Relaxed structures from a DFT study of a C vacancy near the interface of SiO2 on 4H-SiC(1-100)

They can include metastable forms and reference structures, such as a clean host or a free molecule. Learned potentials proposed many of the starting structures, and made any amorphous part.

A periodic cell (C159H8O138Si224, charge -1, net moment 1 μB), relaxed in HSE06:
529
Lattice="12.3112 10.0772 0 -12.3112 10.0772 0 -0.1149 0.7693 25.09" pbc="T T T"
Si -4.682 5.169 0.194
Si 4.533 5.278 0.187
C -4.54 7.074 0.209
C 7.772 7.072 0.214
C -7.696 7.194 0.164
C 4.616 7.192 0.168
H -9.268 10.028 0.19
H 3.047 10.026 0.186
Si -4.682 15.245 0.2
Si 4.532 15.357 0.182
Si 1.485 5.295 0.331
C 1.498 7.185 0.254
Si 1.484 15.371 0.328
C 1.497 17.261 0.251
Si -1.558 5.145 0.367
C -1.563 7.037 0.378
Si -1.559 15.221 0.372
C -1.562 17.113 0.381
Si 3.032 2.784 1.132
C -3.155 4.54 1.139
Si -9.246 7.761 1.143
Si -6.138 7.77 1.067
Si 3.066 7.76 1.145
Si 6.174 7.769 1.07
Si 6.104 12.768 1.15
Si 3.034 12.862 1.127
C -3.155 14.618 1.145
C -6.231 14.653 1.063
C 6.08 14.654 1.057
Si -0.01 2.648 1.175
Si -3.119 2.695 1.243
C -0.005 4.535 1.187
C 3.041 4.677 1.195
Si -3.09 7.756 1.213
Si -0.024 7.759 1.196
Si 9.221 7.754 1.217
C -9.26 9.629 1.212
C -0.069 9.638 1.21
C 3.053 9.628 1.21
C -6.136 9.654 1.177
C -3.112 9.652 1.198
C 6.177 9.653 1.177
C 9.2 9.65 1.201
Si -0.009 12.726 1.173
Si -6.208 12.768 1.155
Si -3.121 12.773 1.245
C -0.005 14.612 1.188
C 3.041 14.755 1.192
Si -0.024 17.836 1.199
C -0.069 19.714 1.212
C 1.536 2.085 2.04
Si -7.711 10.279 2.037
Si 4.601 10.279 2.034
C -7.756 12.178 2.012
C 1.539 12.163 2.034
C 4.557 12.178 2.008
C -1.561 2.079 2.085
Si -10.804 10.27 2.057
Si -4.64 10.266 2.107
Si -1.581 10.262 2.111
Si 1.509 10.27 2.053
Si 7.672 10.265 2.107
Si 10.731 10.261 2.114
C -4.673 12.162 2.081
C -1.561 12.157 2.081
C 7.638 12.161 2.076
Si -6.195 5.216 2.881
Si -3.126 5.21 2.925
Si 6.117 5.214 2.887
C -6.156 7.115 2.861
C 3.062 7.135 2.928
C 6.157 7.113 2.864
Si -3.126 15.286 2.931
C 3.061 17.214 2.927
Si -0.023 5.198 2.959
Si 3.052 5.248 2.959
C -3.098 7.105 2.958
C -0.019 7.099 2.951
Si -0.022 15.276 2.961
Si 3.052 15.327 2.957
C -3.096 17.182 2.963
C -0.019 17.176 2.954
Si -1.563 2.7 3.846
Si 1.519 2.703 3.825
C -4.664 4.592 3.804
C -1.579 4.588 3.821
C 1.518 4.593 3.845
C 4.592 4.597 3.813
Si -4.642 7.734 3.822
Si -1.557 7.729 3.846
Si 1.52 7.743 3.832
Si 4.611 7.748 3.792
Si 7.67 7.731 3.825
Si -7.701 7.75 3.792
C -10.805 9.632 3.832
C -7.71 9.638 3.813
C 1.508 9.632 3.826
C 4.603 9.637 3.811
Si -7.736 12.783 3.806
Si -4.656 12.78 3.842
Si -1.562 12.778 3.841
Si 1.523 12.782 3.817
Si 4.577 12.784 3.802
Si 7.656 12.781 3.835
C -4.662 14.668 3.813
C -1.578 14.666 3.825
C 1.518 14.672 3.848
C 4.592 14.675 3.809
Si 1.52 17.822 3.835
C -4.637 9.622 3.857
C -1.568 9.618 3.861
C 7.675 9.619 3.858
C 10.743 9.617 3.866
Si -1.557 17.806 3.85
Si -0.024 0.182 4.734
C -0.022 2.078 4.717
Si -9.257 10.258 4.708
Si -6.182 10.262 4.719
Si -3.101 10.257 4.742
Si -0.022 10.259 4.726
Si 3.055 10.257 4.703
Si 6.129 10.26 4.716
Si 9.209 10.255 4.743
C -9.263 12.153 4.702
C -6.198 12.155 4.698
C -3.103 12.154 4.715
C -0.018 12.156 4.703
C 3.051 12.154 4.698
C 6.116 12.153 4.691
C 9.201 12.152 4.715
Si -4.65 5.223 5.588
Si -1.571 5.22 5.602
Si 1.511 5.22 5.62
Si 4.594 5.221 5.593
C -7.708 7.12 5.575
C -4.64 7.115 5.593
C -1.561 7.111 5.612
C 1.516 7.114 5.608
C 4.604 7.118 5.574
C 7.671 7.112 5.599
Si -4.649 15.296 5.6
Si -1.571 15.298 5.607
Si 1.51 15.301 5.624
Si 4.593 15.301 5.588
C -1.56 17.189 5.619
C 1.516 17.195 5.614
Si -0.033 2.701 6.496
C -3.108 4.59 6.476
C -0.037 4.589 6.494
C 3.056 4.59 6.494
Si -6.174 7.743 6.479
Si -3.099 7.741 6.495
Si -0.026 7.737 6.504
Si 3.063 7.735 6.483
Si 6.135 7.736 6.482
C -9.259 9.625 6.483
C -6.177 9.629 6.486
C -3.092 9.629 6.504
C -0.022 9.625 6.493
C 3.052 9.624 6.477
C 6.134 9.625 6.483
C 9.217 9.625 6.508
Si -9.267 12.777 6.475
Si -6.189 12.774 6.472
Si -3.094 12.777 6.49
Si -0.024 12.78 6.475
Si 3.048 12.777 6.47
Si 6.127 12.776 6.46
Si 9.208 12.778 6.487
C -6.188 14.663 6.475
C -3.102 14.667 6.489
C -0.038 14.671 6.502
C 3.057 14.669 6.495
C 6.123 14.664 6.465
Si -3.1 17.814 6.5
Si -0.026 17.816 6.512
Si 3.064 17.815 6.487
C -0.026 19.704 6.505
C 4.591 12.147 7.322
C -7.733 12.15 7.337
C -4.641 12.153 7.338
C 1.504 12.152 7.35
C 7.664 12.15 7.348
C -1.572 2.085 7.384
C 1.506 2.072 7.365
Si -10.797 10.257 7.382
Si -7.72 10.257 7.364
Si -4.634 10.261 7.376
Si -1.551 10.262 7.394
Si 1.512 10.256 7.373
Si 4.591 10.251 7.356
Si 7.674 10.256 7.373
Si 10.752 10.266 7.4
C -1.542 12.162 7.371
C -6.164 7.112 8.244
C 6.142 7.105 8.248
Si 6.126 15.298 8.235
Si -3.1 5.23 8.254
Si -0.051 5.222 8.275
Si 3.056 5.213 8.282
C -3.098 7.119 8.265
C -0.033 7.112 8.28
C 3.064 7.107 8.262
Si -6.186 15.288 8.25
Si -3.102 15.296 8.277
Si -0.051 15.3 8.291
Si 3.056 15.295 8.283
C -3.098 17.19 8.273
C -0.033 17.192 8.293
C 3.067 17.189 8.27
Si 1.508 2.687 9.138
C -4.652 4.588 9.092
C 1.49 4.575 9.142
Si -7.684 7.731 9.145
Si 1.517 7.732 9.142
Si 4.617 7.714 9.148
C -7.709 9.613 9.124
C -4.622 9.628 9.142
C 1.508 9.619 9.148
C 4.597 9.602 9.118
C 7.681 9.621 9.139
Si -7.725 12.772 9.102
Si -4.628 12.771 9.111
Si 1.492 12.767 9.12
Si 4.594 12.776 9.074
Si 7.661 12.777 9.117
C -4.649 14.665 9.112
C 1.492 14.661 9.147
Si -1.581 2.725 9.182
C -1.586 4.613 9.185
C 4.602 4.583 9.169
Si -4.63 7.747 9.152
Si -1.574 7.739 9.187
Si 7.673 7.735 9.153
C -10.798 9.621 9.16
C -1.542 9.626 9.164
C 10.76 9.627 9.178
Si -1.54 12.784 9.16
C -1.581 14.681 9.223
C 4.609 14.665 9.162
Si -1.579 17.815 9.191
Si 1.521 17.814 9.154
C -6.195 12.143 9.917
C 3.057 12.114 9.901
C 6.107 12.141 9.946
C -0.025 2.072 10.028
Si -9.238 10.226 10.02
Si 3.062 10.215 10.005
Si -6.167 10.267 9.999
Si -3.08 10.274 10.04
Si 6.13 10.258 9.983
Si 9.214 10.262 10.043
C -9.262 12.121 9.985
C -3.07 12.148 9.951
C 9.183 12.141 10.014
Si -0.017 10.257 10.078
C -0.001 12.165 10.092
Si -0.016 20.338 10.075
Si -4.665 5.23 10.841
Si 1.491 5.213 10.907
C -7.641 7.108 10.927
C -4.624 7.123 10.928
C 1.523 7.103 10.906
C 4.649 7.085 10.935
C 7.672 7.125 10.932
Si -4.669 15.293 10.877
Si 1.478 15.31 10.915
C 1.525 17.206 10.933
Si -1.604 5.226 11.006
Si 4.645 5.176 10.988
C -1.593 7.129 10.99
Si 4.647 15.293 10.973
C -1.596 17.225 11.002
Si -1.612 15.316 11.052
Si 3.034 12.77 11.595
Si -0.35 2.866 11.671
C 6.136 9.674 11.741
Si -9.254 12.72 11.735
Si -6.127 12.718 11.683
Si -3.121 12.71 11.745
Si 6.062 12.744 11.7
C 3.031 14.659 11.73
C 3.007 4.521 11.754
C -3.204 4.562 11.8
Si -0.017 7.731 11.802
Si 3.093 7.674 11.769
Si -6.123 7.803 11.825
Si 6.161 7.799 11.816
C -9.214 9.574 11.812
C 3.074 9.552 11.788
C -6.16 9.658 11.753
C -3.061 9.666 11.816
C 9.223 9.68 11.833
Si 9.199 12.766 11.78
C -3.209 14.597 11.819
C 6.2 14.618 11.844
Si -0.02 17.847 11.812
Si 3.122 17.772 11.775
C -0.031 4.665 11.911
Si -3.122 7.812 11.863
C -0.006 9.601 11.874
Si -0.014 12.818 11.908
C -6.111 14.612 11.857
C -0.043 14.72 11.929
Si -3.149 17.881 11.867
C 0.006 19.733 11.895
O 1.733 1.866 12.489
C -4.634 12.131 12.46
Si 4.592 10.271 12.634
Si -4.627 10.38 12.626
C 1.616 12.123 12.632
C -7.725 12.155 12.573
C 4.509 12.161 12.575
C 7.587 12.188 12.625
C -1.607 2.056 12.736
Si 1.57 10.219 12.674
Si -10.701 10.266 12.669
Si -7.668 10.274 12.664
Si 7.645 10.32 12.662
C -1.568 12.143 12.667
Si -1.546 10.278 12.764
Si 10.757 10.274 12.789
O -3.642 4.956 13.142
O 3.192 6.887 13.218
O -3.646 14.8 13.204
O 3.283 16.991 13.222
O 0.02 7.055 13.304
O -0.058 17.182 13.31
Si 2.999 5.28 13.434
O -5.91 7.488 13.449
O 6.335 7.545 13.445
Si 2.984 15.402 13.433
O -3.324 7.556 13.494
Si 7.136 14.522 13.512
O -3.377 17.579 13.485
Si 0.128 5.458 13.612
Si -5.238 14.446 13.592
Si 0.085 15.583 13.611
H -1.616 2.472 13.748
H -1.679 12.538 13.685
O 2.118 12.601 13.915
O 7.304 12.909 13.862
H 4.637 9.83 14.042
O -4.683 9.727 14.142
H -7.652 9.816 14.068
Si 3.757 12.848 14.104
O 4.155 4.497 14.236
O 1.589 5.062 14.2
O 7.623 9.696 14.166
O 1.725 9.752 14.219
O -10.609 9.884 14.235
Si -7.554 13.029 14.163
O 1.565 15.323 14.189
Si -4.638 8.115 14.303
Si 7.633 8.062 14.322
O -1.483 9.83 14.347
O 3.999 14.473 14.304
O 10.794 9.809 14.36
O -5.975 13.207 14.425
O -0.91 5.083 14.79
O -0.925 15.184 14.804
O -5.468 15.492 14.84
O -5.691 5.11 14.857
O -8.305 12.289 15.383
O 4.181 12.176 15.486
Si -10.555 9.098 15.649
O 2.792 7.796 15.738
Si 1.751 9.042 15.662
O 2.802 17.931 15.688
O -4.65 7.847 15.907
O 7.667 7.857 15.93
Si -1.131 9.437 15.875
O 0.248 18.655 15.941
Si -1.131 19.513 15.889
O 0.232 8.554 15.958
Si -6.175 15.353 16.299
Si -1.026 4.709 16.357
O -7.262 6.482 16.41
O 5.107 6.53 16.413
Si -1.013 14.781 16.364
Si 6.06 15.288 16.362
O -1.333 3.124 16.462
O -1.324 13.197 16.459
O -2.352 8.703 16.605
O -2.337 18.777 16.639
Si -8.321 7.628 16.78
Si 3.998 7.602 16.814
O 2.253 10.136 16.76
O -10.048 10.163 16.766
O -0.812 10.725 16.78
O 11.508 10.738 16.769
Si -8.208 13.039 16.823
O -6.925 13.999 16.811
Si 4.152 12.961 16.901
O -2.269 5.469 17.027
O -7.68 9.126 17.039
O 5.422 13.927 16.957
O 2.879 3.977 17.08
O 4.61 9.108 17.088
O 2.898 13.968 17.052
O -2.241 15.543 17.063
O 0.363 4.985 17.178
Si -3.809 8.379 17.219
Si 8.509 8.377 17.24
O 0.397 15.035 17.161
O -4.964 5.326 17.283
O -4.956 15.348 17.329
Si -0.634 2.067 17.463
Si -0.641 12.134 17.465
O 0.908 2.482 17.694
Si -8.708 10.248 17.683
Si 3.562 10.206 17.723
O 0.904 12.531 17.716
Si 1.475 3.994 17.843
O -8.162 11.766 17.839
Si 1.497 14.032 17.829
O 4.127 11.712 17.937
Si -3.564 5.564 17.99
O -4.53 9.663 17.961
O 7.781 9.661 17.971
Si -3.55 15.628 18.01
O 3.278 7.161 18.204
O 3.255 17.301 18.173
O -3.648 7.171 18.326
O -3.649 17.239 18.338
O -1.278 2.148 18.933
O -1.297 12.23 18.931
O -3.458 4.39 19.125
O 3.183 9.64 19.196
O -9.051 9.7 19.173
O -3.426 14.468 19.157
O 1.772 4.368 19.383
O 1.817 14.428 19.362
Si -8.964 8.113 19.524
Si 3.333 8.059 19.549
Si -4.301 10.229 19.496
Si 8.002 10.23 19.505
O -2.734 9.815 19.646
O 9.571 9.824 19.655
O -4.432 11.888 19.781
O 7.867 11.892 19.778
O -7.505 7.814 20.139
O 4.802 7.812 20.164
Si -3.766 13.353 20.313
Si 8.533 13.36 20.298
O 2.075 7.643 20.448
O -0.615 8.204 20.367
O 2.077 17.804 20.42
O -0.618 18.288 20.362
Si -1.05 2.195 20.535
O -5.31 9.344 20.466
O 6.997 9.343 20.475
Si -1.044 12.276 20.528
Si -1.645 9.412 20.763
Si -1.652 19.488 20.768
Si 1.187 4.372 20.886
Si 1.211 14.452 20.859
O 0.172 3.122 21.025
O 0.178 13.216 20.997
O 0.436 15.873 21.028
O -2.429 2.836 21.076
O 0.387 5.776 21.074
Si 0.614 7.382 21.073
Si -6.214 8.099 21.063
Si 6.1 8.094 21.075
O -0.789 10.763 21.057
O 11.509 10.762 21.071
O -2.42 12.901 21.097
Si 0.631 17.482 21.052
O -5.393 6.707 21.244
O 6.924 6.703 21.252
O -4.545 14.282 21.433
O 7.763 14.293 21.42
O 2.427 14.243 21.946
O 2.419 4.165 21.953
O -2.628 8.997 21.969
O 9.679 8.986 21.97
Si -4.526 5.674 22.161
Si -4.523 15.744 22.168
O -3.085 6.449 22.349
O -3.081 16.516 22.358
O -6.832 8.37 22.524
O 5.491 8.363 22.541
O 0.639 7.92 22.582
O 0.648 17.994 22.571
Si -2.938 7.904 23.082
O -9.371 8.99 23.144
O 2.943 8.984 23.142
Si -2.934 17.972 23.087
Si 2.738 4.518 23.503
Si 2.738 14.596 23.497
Si -7.832 8.942 23.63
Si 4.48 8.939 23.635
O -4.999 5.485 23.714
Si 1.414 8.803 23.666
O -11.545 10.308 23.707
O 0.771 10.311 23.707
O -5 15.56 23.721
Si 1.412 18.879 23.663
O 4.089 5.424 23.766
O -7.336 10.502 23.761
O 4.973 10.501 23.762
O 4.087 15.506 23.761
O 1.457 5.429 23.922
O -4.308 8.245 23.927
O 8.009 8.241 23.933
O -1.814 10.949 23.918
O 10.496 10.945 23.919
O -4.658 10.98 23.884
O 7.654 10.977 23.885
O 1.454 15.504 23.919
H -1.623 5.503 24.045
O -1.664 8.114 24.064
H -1.625 15.577 24.05
O -1.658 18.187 24.066
Si -0.327 1.038 24.589
O 2.857 3.27 24.574
Si -0.326 11.117 24.587
Si -6.131 11.198 24.578
Si 6.18 11.196 24.578
Si -3.237 11.286 24.627
Si 9.074 11.283 24.629
O 2.86 13.349 24.568
O -0.092 2.654 24.786
O -0.09 12.733 24.783
O -6.345 12.805 24.765
O 5.967 12.803 24.762
O -3.228 12.905 24.834
O 9.087 12.902 24.833
